* Mn-decorated Σ3 (111)[1-10] STGB of BCC Mo, substituting for Mo, 2.91 solute atoms per nm²: LDA (remark: the functionals differ on the solute's moment) local magnetic moment on the Mn solute 0.00 Bohr magnetons
* Mn at the Σ11 (113)[1-10] symmetric tilt grain boundary in fcc Rh, substituting for Rh, 2.78 solute atoms per nm²: PBEsol local magnetic moment on the Mn solute 2.96 Bohr magnetons
* Mn-doped Σ9 (221)[1-10] symmetric tilt grain boundary in fcc Cu, substituting for Cu, 5.21 solute atoms per nm²: LDA local magnetic moment on the Mn solute 3.34 Bohr magnetons
* Mn at the (11-23)[1-100] symmetric tilt grain boundary in hcp Ru, substituting for Ru, 1.21 solute atoms per nm²: PBEsol local magnetic moment on the Mn solute 3.07 Bohr magnetons
* Mn in the Σ = 5 (210) symmetric tilt boundary of fcc Ir, tilt axis [001], substituting for Ir, 6.05 solute atoms per nm²: PBEsol local magnetic moment on the Mn solute 3.63 Bohr magnetons